Formula	System	Method	Remark	Segregation energy at the most stable site, relative to a substitutional site in bulk Rh (negative = favorable segregation) [eV]
Si segregated at the Σ7 (321)[-111] symmetric tilt grain boundary in fcc Rh	one solute per 0.81 nm² of boundary area	PBEsol	the same calculation in r2SCAN missed its lab check	-0.90